DFT results

We ran HSE06 (partly with r2SCAN force constants) + T-matrix and Boltzmann transport on a nitrogen interstitial in 4H-CSi in P6₃mc (4H polytype, neutral, 1 unpaired electron, averaged over directions) (remark: the same calculation in r2SCAN missed its lab check; leaves out scattering by the defect's spin or reorientation; from a small supercell, whose images affect the defect strongly) and found that its κ_lat(300 K) at a defect concentration of 1×10¹⁷ cm⁻³ is 471 W/mK, its phonon heat conductivity for 1 × 10¹⁸ defects per cubic centimetre at 300 K is 462 W/mK, its lattice thermal conductivity at 300 K for a defect concentration of 1 × 10¹⁹ cm⁻³ is 401 W/mK, its phononic thermal conductivity at 300 K with 1 × 10²⁰ defects per cubic centimeter is 241 W/mK and its lattice part of the thermal conductivity at 300 K with 1 × 10²¹ defects per cm³ is 110 W/mK.